O11Si2V4 (space group #2) / r2SCAN+U (remark: the magnetic order is undecided) / largest site-resolved magnetic moment 1.47 Bohr magnetons / saturation magnetic polarisation J_s 0.00 T / energy advantage of parallel spin alignment over the best alternative arrangement -1 meV per magnetic atom
MoF3 (space group R-3c) / PBE / largest site-resolved magnetic moment 1.61 Bohr magnetons / saturation magnetic polarisation J_s 0.00 T / energy advantage of parallel spin alignment over the best alternative arrangement -92 meV per magnetic atom [measured: ordered moment 3 μB (distorted ReO3 type, for Mo)]
Mn3CuAl4 (space group I4/mmm) / r2SCAN (remark: the magnetic order is undecided) / largest site-resolved magnetic moment 3.04 Bohr magnetons / saturation magnetic polarisation J_s 0.00 T / abs((N_↑ − N_↓)/(N_↑ + N_↓)) at E_F 0.0 % / energy advantage of parallel spin alignment over the best alternative arrangement -18 meV per magnetic atom
La2Mn3O3P3Y (space group #59) / r2SCAN / largest site-resolved magnetic moment 3.68 Bohr magnetons / saturation magnetic polarisation J_s 0.00 T
layered LiO2V / r2SCAN+rVV10 / largest site-resolved magnetic moment 1.39 Bohr magnetons / saturation magnetic polarisation J_s 0.00 T
AsMn4RbSe3 (space group #107) / r2SCAN+rVV10 / largest site-resolved magnetic moment 4.04 Bohr magnetons / saturation magnetic polarisation J_s 0.00 T / abs((N_↑ − N_↓)/(N_↑ + N_↓)) at E_F 0.0 % / energy advantage of parallel spin alignment over the best alternative arrangement -356 meV per magnetic atom
AsCuHO4 (space group #7) / r2SCAN / largest site-resolved magnetic moment 0.70 Bohr magnetons / saturation magnetic polarisation J_s 0.00 T / energy advantage of parallel spin alignment over the best alternative arrangement -4 meV per magnetic atom
Cu2NiO4 (space group C2/c) / r2SCAN+U / largest site-resolved magnetic moment 1.68 Bohr magnetons / saturation magnetic polarisation J_s 0.00 T / energy advantage of parallel spin alignment over the best alternative arrangement -12 meV per magnetic atom
AgF8Ru (space group #129) / PBE / largest site-resolved magnetic moment 1.08 Bohr magnetons / saturation magnetic polarisation J_s 0.12 T / abs((N_↑ − N_↓)/(N_↑ + N_↓)) at E_F 90 % / energy advantage of parallel spin alignment over the best alternative arrangement 0.0 meV per magnetic atom
CoFeNbZn (space group #216) / r2SCAN / largest site-resolved magnetic moment 2.20 Bohr magnetons / saturation magnetic polarisation J_s 0.00 T / abs((N_↑ − N_↓)/(N_↑ + N_↓)) at E_F 0.0 %
GeLaTi (space group #129) / r2SCAN / largest site-resolved magnetic moment 0.89 Bohr magnetons / saturation magnetic polarisation J_s 0.00 T / abs((N_↑ − N_↓)/(N_↑ + N_↓)) at E_F 0.0 % / energy advantage of parallel spin alignment over the best alternative arrangement -30 meV per magnetic atom
Cr2Lu2O7 (space group #12) / r2SCAN+U / largest site-resolved magnetic moment 1.51 Bohr magnetons / saturation magnetic polarisation J_s 0.00 T / energy advantage of parallel spin alignment over the best alternative arrangement -47 meV per magnetic atom